Computed values

We ran r2SCAN meta-GGA on SrIrIn2 [Cmcm] (remark: metallic, and in good metals electrons carry most of the heat) and found that its ratio of bulk modulus to shear modulus is 2.21, its longitudinal speed of sound is 3.34 km s⁻¹, its S-wave velocity V_S is 1.77 km s⁻¹, its Debye sound velocity v_D is 1.98 km s⁻¹, its T_Debye is 204 K and its minimal lattice thermal conductivity (k_min) is 0.46 W/m·K. When sodium ditellurite [C2/c] is calculated with r2SCAN meta-GGA, the ratio of bulk modulus to shear modulus is 1.73, the longitudinal speed of sound is 3.63 km s⁻¹, the S-wave velocity V_S is 2.07 km s⁻¹, the Debye sound velocity v_D is 2.31 km s⁻¹, the T_Debye is 277 K and the minimal lattice thermal conductivity (k_min) is 0.71 W/m·K. We ran r2SCAN meta-GGA on TmOsB4 [Pbam] (remark: metallic, and in good metals electrons carry most of the heat) and found that its ratio of bulk modulus to shear modulus is 1.29, its longitudinal speed of sound is 6.78 km s⁻¹, its S-wave velocity V_S is 4.19 km s⁻¹, its Debye sound velocity v_D is 4.62 km s⁻¹, its T_Debye is 639 K and its minimal lattice thermal conductivity (k_min) is 1.8 W/m·K. We ran r2SCAN+rVV10 on Sb6O5F8 [P1] and found that its ratio of bulk modulus to shear modulus is 2.29, its longitudinal speed of sound is 2.41 km s⁻¹, its S-wave velocity V_S is 1.27 km s⁻¹, its Debye sound velocity v_D is 1.42 km s⁻¹, its T_Debye is 164 K and its minimal lattice thermal conductivity (k_min) is 0.42 W/m·K.